Co5NbTi4 (P4/mmm, #123) was studied in r2SCAN meta-GGA, where its bulk modulus equals 166 GPa.
Within r2SCAN+rVV10, GeB2F8 (C2, #5) is found to have a bulk modulus of 27 GPa.
Within r2SCAN+rVV10, Hf2Zr3P2Te4 (R-3m) is found to have a nearest neighbours (Hf–P) of 2.59 Å, a nearest neighbours (Zr–P) of 2.59 Å, a nearest neighbours (Hf–Te) of 2.88 Å and a nearest neighbours (Zr–Te) of 2.91 Å.
Within r2SCAN meta-GGA, AlCuHf (P-62m, #189) is found to have an absorption of a small sphere in water (400 to 700 nm) of 14 μm²/μm³ and an absorption of a small sphere in water (700 to 1350 nm) of 4.2 μm²/μm³.
Within r2SCAN+rVV10, C6H14N2O9 (C2/c, #15) is found to have a field gradient Vzz (N) of 2.78 ×10²¹ V/m², a field gradient's asymmetry (N) of 0.36, a quadrupole coupling size (N) of 1.38 MHz and a highest NQR line (N) of 1.16 MHz.
Within r2SCAN meta-GGA, In3PtSr (I4mm, #107) is found to have a mean Bader charge (Sr) of 1.42 e, a mean Bader charge (Pt) of -1.43 e and a mean Bader charge (In) of 0.00 e.
Within r2SCAN meta-GGA, CuPdRhTi (Pmmm, #47) is found to have a bulk modulus of 204 GPa.
ZrNiGe2 (P4/nmm) was studied in r2SCAN meta-GGA, where its colour CIELAB (L*) equals 78, its colour CIELAB (a*) equals -2, its colour CIELAB (b*) equals 3 and its colour CIELAB (C*) equals 4.
Within r2SCAN meta-GGA, Ag7MgSr2 (P-4m2, #115) is found to have an interband ε2 (3 eV) of 2.9 and an interband ε2 (5 eV) of 3.5.
Rh2V3Nb3 (Pmm2, #25) was studied in r2SCAN meta-GGA, where its unscreened plasma energy of free electrons equals 3.60 eV, its least unscreened plasma energy over polarisations equals 3.40 eV, its lowest plasmon equals 10.84 eV, its plasmonic quality −ε1/ε2 at 633 nm equals 0.23, its sunlight absorbed by an opaque piece equals 32 % and its daylight through a 10 nm film equals 11 %.
Within r2SCAN meta-GGA, Dy-124 (Cu4DyBa2O8) is found to have a nearest neighbours (Cu–O) of 1.82 Å, a nearest neighbours (Dy–O) of 2.39 Å and a nearest neighbours (Ba–O) of 2.74 Å.
Within r2SCAN+SOC, Mg2SrCs3H9 (P-3m1, #164) is found to have a valence spin splitting of 0.00 meV, a valence spin splitting coefficient α of 0.00 eV Å, a conduction spin splitting of 0.00 meV and a conduction spin splitting coefficient α of 0.00 eV Å.